DFT results

When sodium hexafluorobismuthate (#148) is calculated with r²SCAN, the DOS effective mass m_d* of the conduction band is 1.3 m₀, the effective density of states in the conduction band at 300 K is 3.8e+19 per cm³, the m_h* is 34 m₀ and the splitting of the top two valence bands is 0.00 eV.
We ran r2SCAN+rVV10 on Na2CeScSe4 (P2/m) and found that its DOS effective mass m_d* of the conduction band is 0.81 m₀, its effective density of states in the conduction band at 300 K is 1.8e+19 per cm³, its separation between the lowest conduction band and the next one of the same spin is 0.10 eV, its separation between the spin-up and spin-down conduction band minima is 0.06 eV, its m_h* is 41 m₀ and its hole DOS effective mass is 14 m₀.
When NiSn2F6 (#147) is calculated with r2SCAN+U+rVV10, the DOS effective mass m_d* of the conduction band is 5.4 m₀, the effective density of states in the conduction band at 300 K is 3.2e+20 per cm³, the separation between the lowest conduction band and the next one of the same spin is 0.05 eV, the m_h* is 4.8 m₀, the hole DOS effective mass is 9.3 m₀ and the effective valence band density of states (300 K) is 7.1e+20 per cm³.
When C6H10Cl4N2Pt (#14) is calculated with r2SCAN+rVV10, the DOS effective mass m_d* of the conduction band is 23 m₀, the effective density of states in the conduction band at 300 K is 2.8e+21 per cm³, the energy of the next conduction band above the lowest one is 0.00 eV, the m_h* is 4.1 m₀, the hole DOS effective mass is 5.2 m₀ and the effective valence band density of states (300 K) is 3e+20 per cm³.